ZrTi5NbBi (#38) by r2SCAN+SOC -> E_f -0.03 eV/atom
B5P2AsBiSb (#1) by PET-MAD-S 1.6 (machine-learned potential) -> E_f 0.09 eV/atom
Nb3B4 (#71) by PET-OMat-S (machine-learned potential) -> E_f -0.76 eV/atom
RbBS3 (P21/c) by WC (remark: doubtful: it includes the strain energy of another functional's geometry) -> E_f -0.85 eV/atom
Nb2CoNi3 (#194) by PBEsol -> E_f -0.20 eV/atom
ordered Al0.5Ga1.5Te5 (#8) by LDA (remark: doubtful: it includes the strain energy of another functional's geometry) -> E_f -0.21 eV/atom
ZrW2MoSe8 (#25) by rev-vdW-DF2 -> E_f -0.69 eV/atom
Ir5Pt3Ni2 (#8) by SevenNet-l3i5 (machine-learned potential) -> E_f 0.06 eV/atom
KI2 (#12) by HSE06 (remark: doubtful: it includes the strain energy of another functional's geometry) -> E_f -1.15 eV/atom
HfTaGaC (#164) by SevenNet-0 (machine-learned potential) -> E_f -0.66 eV/atom
Ta3W2Mo2 (#2) by r2SCAN+SOC (remark: doubtful: it includes the strain energy of another functional's geometry) -> E_f -0.09 eV/atom
GaGeO3 (P-31m) by HSE06 -> E_f -1.75 eV/atom
ordered GaP0.5As0.5 (#26) by PBEsol -> E_f -0.34 eV/atom
MgCu2SnSe4 (P-42m) by PBEsol -> E_f -0.48 eV/atom
PtIn5 (#140) by r2SCAN+SOC (remark: doubtful: it includes the strain energy of another functional's geometry) -> E_f -0.26 eV/atom
GaAl4N2P3 (#119) by mBEEF (remark: doubtful: it includes the strain energy of another functional's geometry) -> E_f -0.77 eV/atom
RuNiCuAl2 (#107) by PET-OMat-S (machine-learned potential) -> E_f -0.48 eV/atom
Pd5AgZn4 (#123) by AM05 (remark: doubtful: it includes the strain energy of another functional's geometry) -> E_f -0.49 eV/atom
TlMnSbI6 (#149) by SevenNet-0 (machine-learned potential) -> E_f -0.62 eV/atom
Cs2Y2S3Te (P3m1) by HSE06 -> E_f -1.92 eV/atom
SnP2O6F2 (#147) by rev-vdW-DF2 -> E_f -2.29 eV/atom
Sr4AgPtPd6Al8 (I-42m) by optPBE-vdW (remark: doubtful: it includes the strain energy of another functional's geometry) -> E_f -0.76 eV/atom
Ni4TeSSe6 (#8) by MS0 (remark: doubtful: it includes the strain energy of another functional's geometry) -> E_f -0.28 eV/atom
Be2ZnTe3 (Cc) by HSE06 -> E_f -0.53 eV/atom
TiAuAl2 (#123) by PET-OMat-S (machine-learned potential) -> E_f -0.52 eV/atom
Pb4CdS3Se2 (I4mm) by PBEsol -> E_f -0.52 eV/atom
ZrNbO4F (#12) by PBEsol (remark: doubtful: two programs disagree under PBEsol) -> E_f -3.12 eV/atom
Ti2Sn2SSe7 (Cm), sheet, 1 layer by rVV10 -> E_f -0.58 eV/atom
La4Ti2Zn2BiAs3O4 (Fmm2) by PBEsol -> E_f -1.88 eV/atom
Hf6CuZn5 (#71) by rev-vdW-DF2 (remark: doubtful: it includes the strain energy of another functional's geometry) -> E_f -0.25 eV/atom
ScAlGe (#129) by r2SCAN+SOC -> E_f -0.56 eV/atom
Sc3RuGa2Al3 (#189) by PET-MAD-S 1.6 (machine-learned potential) -> E_f -0.74 eV/atom